Calculated properties

DFT-r2SCAN predicts that V_O with 2 added H near the a-Al2O3/a-InGaZnO4 interface (z = 1.4 Å into amorphous Al2O3, with z = 0 at interface 2) (remark: one site in one model; one charge is only metastable; the passivant doesn't stay bonded at the defect; includes a wider rearrangement of the stack; an unsure charge correction; the same calculation in HSE06 missed its lab check) has an E(+4/+2) − EV, with EV of amorphous InGaZnO4 of 1.55 eV.
DFT-HSE06 gives O-vacancy defect near the interface of an amorphous SiO2 film on amorphous InGaZnO4 (within a-SiO2, 3.2 Å beyond interface 1, first shell of 2 Si) (remark: one site in one model; one charge is only metastable; includes a wider rearrangement of the stack; not converged with the cell's size; this method missed its lab check) an E(+2/+1) − EV, with EV of amorphous InGaZnO4 of 4.85 eV, a depth of the (+2/+1) defect level below the conduction band edge of amorphous InGaZnO4 of -2.22 eV, an E(+2/+1) − EV, with EV of amorphous SiO2 of 5.44 eV, a depth of the (+2/+1) defect level below the conduction band edge of amorphous SiO2 of 2.03 eV, an E(+2/0) − EV, with EV of amorphous InGaZnO4 of 2.95 eV and a depth of the (+2/0) defect level below the conduction band edge of amorphous InGaZnO4 of -0.33 eV.